Calculated properties

formula	case	functional	remark	result
hexagonal La2O3	Ge_La-V_O associate, charge 0, spin 1/2, on the O site with 4 La at a mean 2.39 Å, about Cs symmetry, nucleus: O with 4 La at 2.32 to 2.57 Å, part of the defect, 3.39 Å from the atom with the most spin	hybrid DFT (HSE06)	this charge is never the stable one	p-orbital spin population in the atom's PAW sphere 0.010 electrons
O out-diffusion at the Si/Ti-terminated Ti5Si3(0001) surface	O areal density 2.1 nm⁻², from the energetically preferred site 2.15–4.3 Å below the surface to that in the top 2.15 Å	RPBE + harmonic transition-state theory on rescaled rev-vdW-DF2 geometries and vibrations	not checked against measurements	decadic logarithm of the 200 °C rate coefficient in s⁻¹ -13.4; decadic logarithm of the 300 °C rate coefficient in s⁻¹ -8.8; decadic logarithm of the 400 °C rate coefficient in s⁻¹ -5.6
a Ga vacancy near the interface of pseudomorphic Al0.25Ga0.75N on GaN(0001)	1.0 Å into the Al0.25Ga0.75N from interface 2, the N face, (000-1), of GaN against Al0.25Ga0.75N, at a site bonded to 4 N	hybrid DFT (HSE06)	one site in one model; a broken-symmetry spin state	net spin polarization N↑ − N↓ in charge state +1 0.00 μB; smallest N-N interatomic distance across the vacant site (charge state +1) 3.57 Å; maximum Hirshfeld spin moment on a single atom (N), charge state +1 -0.75 μB
α-cristobalite SiO2(101) with 4.9 single silanols per nm²	reaction O-GeH3* + NH3 → O-GeH2(NH2)* + H2 (co-reactant's ligand exchange; following O-H* + Ge2H6 → O-GeH3* + GeH4; the grafted Ge is bonded to one O of the surface; GeH3 = germyl), 1.63 nm² cell	transition-state theory on r2SCAN+rVV10	this method missed its lab check on barriers	base-10 log of the elementary-step rate constant, in s⁻¹, from the adsorbed initial state at 300 °C -3.7; base-10 log of the elementary-step rate constant, in s⁻¹, from the adsorbed initial state at 400 °C -1.7
am-In2O3	O atom (neighbours In at 2.03 Å (which has 5 O), In at 2.06 Å (6 O), In at 2.12 Å (6 O)), melt-quench model no. 6, without defects, 1 eV smearing, energy calibration from the experimental ZnO peak position	r2SCAN with a full core hole	such values missed their lab check; a learned potential made the glass	O K-edge NEXAFS peak position (5th of 5) 541.1 eV
a single Zn adatom on Ti(0001)	unreacted with the surface	r2SCAN+rVV10	this method missed its lab check; the slab's magnetism may be an artefact	adatom binding energy E_b, free-atom reference (positive = bound) 1.71 eV
a-InGaZnO (In:Ga:Zn = 1:2:1)	O atom (bonded to 1 In and 2 Ga; 3.86 Å from the defect) at interstitial H (charge -1; as H on metal; nearest metals In at 1.7 Å, Ga at 2.5 Å, Ga at 3.1 Å, Ga at 3.1 Å and In at 3.2 Å)	HSE06 on r2SCAN geometries	such values missed their lab check; a learned potential made the glass; usually not the lowest form at this charge	electric quadrupole coupling constant C_Q of the O-17 nucleus 6.02 MHz
am-InGaZnO4	O atom (bonded to 3 In and 1 Zn; to 4 In without the defect; 3.22 Å from the defect) at an O vacancy (charge +2; the missing O was bonded to 1 In and 2 Zn; nearest metals Zn at 2.0 Å, In at 2.2 Å, Zn at 2.4 Å, Ga at 2.7 Å and Ga at 2.7 Å)	HSE06 on r2SCAN geometries	such values missed their lab check; a learned potential made the glass	electric quadrupole coupling constant C_Q of the O-17 nucleus 3.68 MHz
gaseous Ir(C5Me5)(C2H4)	name: (ethylene)(pentamethylcyclopentadienyl)iridium	binary-encounter-Bethe (BEB) theory on G0W0 levels//ωB97X-D3(BJ)	not checked against measurements	maximum total EI cross section 42.2 Å²; energy of the electron-impact ionisation cross-section maximum 69 eV
reaction SiH4* → SiH3* + H* on Si-terminated tetragonal MoSi2(112) precovered with 3.6 (Cp) per nm²	supercell area of 1.65 nm²	rev-vdW-DF2	this method missed its lab check on clean surfaces' barriers; the layer rearranges into a higher form than its reference, and a lower one may exist; the barrier may be too high, as the path starts above the reactants' lowest state; the search may have missed a lower arrangement of the layer	E_a,rev (from separately adsorbed products) 1.31 eV
fluorine-doped TiO2 in the anatase (I41/amd) structure (F on 1.56% of O sites, 9.1×10²⁰ F atoms per cm³)	periodic neutral impurities, r2SCAN lattice of the undoped host, spin-orbit coupling neglected	LAK on r2SCAN geometries	not checked against measurements	electron Fermi energy (E_F − E_c) from the unperturbed host band structure at the same carrier concentration 0.308 eV; electronic density of states at E_F from the undoped band structure, rigidly filled with the same number of conduction electrons 5.4e+21 per eV per cm³
beta-Si3N4	O_N-H_i associate, N site, CN = 3 (Si), d_avg = 1.74 Å, M = 0 μB (q = -2), 1 μB (q = -3), metastable at q = -2	DD-r2SCAN	it has rearranged away from the named sites; one charge is never the lowest (negative U); the pair isn't bound at some charges; such barriers missed their lab check, and real ones can be far lower	classical electron capture barrier at charge -2 from the configuration coordinate diagram 0.06 eV; Marcus-theory energy barrier to electron capture, initial charge -2 0.05 eV